Calculations on CrThS3 [Pnma, orthorhombic] (evaluated at temperature T = 300 K) with DFT (r2SCAN) yield a κL,a of 1.4 W/m·K, a lattice thermal conductivity along the b axis of 1.9 W/m·K and a phonon thermal conductivity parallel to c of 1.3 W/m·K.
Calculations on Li2MgGeO4 [Pmn21] (at 600 K) with DFT (r2SCAN) yield a κph of 8.4 W/m·K, an isotopically pure lattice thermal conductivity of 8.6 W/m·K, a κL at 100 nm grain size of 6.5 W/m·K, a lattice thermal diffusivity αL of 2.4 mm²/s, a constant-volume heat capacity of 3.50 MJ/(m³ K) and a heat-capacity-weighted anharmonic linewidth-to-frequency ratio in percent of 2.4.
Calculations on In4S3 [Pnnm] (at 300 K) with r2SCAN+rVV10 yield a κph of 0.84 W/m·K, an isotopically pure lattice thermal conductivity of 0.84 W/m·K, a κL at 100 nm grain size of 0.65 W/m·K, a lattice thermal diffusivity αL of 0.54 mm²/s, a constant-volume heat capacity of 1.55 MJ/(m³ K) and a heat-capacity-weighted anharmonic linewidth-to-frequency ratio in percent of 4.4.
With r2SCAN+U, we obtain for Ba3MnHf2O9 [P-3m1, trigonal] (evaluated at temperature T = 600 K) a κph of 4.0 W/m·K, an isotopically pure lattice thermal conductivity of 4.0 W/m·K, a κL at 100 nm grain size of 3.0 W/m·K, a lattice thermal diffusivity αL of 1.4 mm²/s, a constant-volume heat capacity of 2.89 MJ/(m³ K) and a heat-capacity-weighted anharmonic linewidth-to-frequency ratio in percent of 3.3.
Calculations on Ca2MnN3 [C2/c] (at 300 K) with DFT (r2SCAN) yield a κph of 2.3 W/m·K, an isotopically pure lattice thermal conductivity of 2.3 W/m·K, a κL at 100 nm grain size of 2.0 W/m·K, a lattice thermal diffusivity αL of 0.95 mm²/s, a constant-volume heat capacity of 2.40 MJ/(m³ K) and a heat-capacity-weighted anharmonic linewidth-to-frequency ratio in percent of 3.1.
With r2SCAN+U, we obtain for ordered Ba0.5Ca0.5Fe2O4 [P-31m, trigonal] (evaluated at temperature T = 300 K) a κL,a of 2.6 W/m·K, a lattice thermal conductivity along the b axis of 2.6 W/m·K and a phonon thermal conductivity parallel to c of 2.7 W/m·K.
With DFT (r2SCAN), we obtain for ordered In0.5Ga0.5S [I4/mcm, tetragonal] (evaluated at temperature T = 300 K) a κph of 2.2 W/m·K, an isotopically pure lattice thermal conductivity of 2.2 W/m·K, a κL at 100 nm grain size of 1.8 W/m·K, a lattice thermal diffusivity αL of 1.3 mm²/s, a constant-volume heat capacity of 1.65 MJ/(m³ K) and a heat-capacity-weighted anharmonic linewidth-to-frequency ratio in percent of 6.4.
Calculations on Al2TeS2 [I41md, tetragonal] (evaluated at temperature T = 300 K) with r2SCAN+rVV10 yield a κph of 5.4 W/m·K, an isotopically pure lattice thermal conductivity of 5.5 W/m·K, a κL at 100 nm grain size of 2.6 W/m·K, a lattice thermal diffusivity αL of 3.8 mm²/s, a constant-volume heat capacity of 1.42 MJ/(m³ K) and a heat-capacity-weighted anharmonic linewidth-to-frequency ratio in percent of 0.93.
With r2SCAN+rVV10, we obtain for Ba3MnUS6 [R-3c] (at 300 K) a κL,a of 1.8 W/m·K, a lattice thermal conductivity along the b axis of 1.8 W/m·K and a phonon thermal conductivity parallel to c of 2.5 W/m·K.
With r2SCAN+U, we obtain for rhombohedral Li3Fe2(PO4)3 (evaluated at temperature T = 600 K) a κL,a of 1.9 W/m·K, a lattice thermal conductivity along the b axis of 1.9 W/m·K and a phonon thermal conductivity parallel to c of 1.8 W/m·K.
Calculations on BiAu3O6 [C2/m, monoclinic] (evaluated at temperature T = 300 K) with DFT (r2SCAN) yield a κph of 3.6 W/m·K, an isotopically pure lattice thermal conductivity of 3.6 W/m·K, a κL at 100 nm grain size of 2.8 W/m·K, a lattice thermal diffusivity αL of 1.6 mm²/s, a constant-volume heat capacity of 2.26 MJ/(m³ K) and a heat-capacity-weighted anharmonic linewidth-to-frequency ratio in percent of 3.7.
Calculations on MgSb [Pbca, orthorhombic] (evaluated at temperature T = 300 K) with r2SCAN+rVV10 yield a κL,a of 3.6 W/m·K, a lattice thermal conductivity along the b axis of 2.7 W/m·K and a phonon thermal conductivity parallel to c of 2.4 W/m·K.
With r2SCAN+rVV10, we obtain for SrGa2Se4 [Cccm, orthorhombic] (evaluated at temperature T = 300 K) a κL,a of 4.2 W/m·K, a lattice thermal conductivity along the b axis of 2.0 W/m·K and a phonon thermal conductivity parallel to c of 1.9 W/m·K.
Calculations on SrVSi2O6 [C2/c, monoclinic] (evaluated at temperature T = 600 K) with r2SCAN+U yield a κph of 3.8 W/m·K, an isotopically pure lattice thermal conductivity of 3.8 W/m·K, a κL at 100 nm grain size of 3.2 W/m·K, a lattice thermal diffusivity αL of 1.2 mm²/s, a constant-volume heat capacity of 3.08 MJ/(m³ K) and a heat-capacity-weighted anharmonic linewidth-to-frequency ratio in percent of 2.6.
With DFT (r2SCAN), we obtain for Cu2HgSnSeS3 [Cm] (at 300 K) a κph of 1.8 W/m·K, an isotopically pure lattice thermal conductivity of 1.8 W/m·K, a κL at 100 nm grain size of 1.1 W/m·K, a lattice thermal diffusivity αL of 1.0 mm²/s, a constant-volume heat capacity of 1.75 MJ/(m³ K) and a heat-capacity-weighted anharmonic linewidth-to-frequency ratio in percent of 3.8.
Calculations on Gd3CuSnS7 [P63] (at 300 K) with DFT (r2SCAN) yield a κL,a of 1.0 W/m·K, a lattice thermal conductivity along the b axis of 1.0 W/m·K and a phonon thermal conductivity parallel to c of 1.4 W/m·K.